* Al7 Co4 Ir1 (Pmmm, orthorhombic): DFT-PBE longest Co–neighbour distance in the first coordination sphere 2.741 Å
* Co1 Fe2 Pt1 (Amm2, orthorhombic), under uniaxial strain of +1.5% in the [001] direction: DFT-PBE longest Co–neighbour distance in the first coordination sphere 2.691 Å, mean ε_trans -0.545 %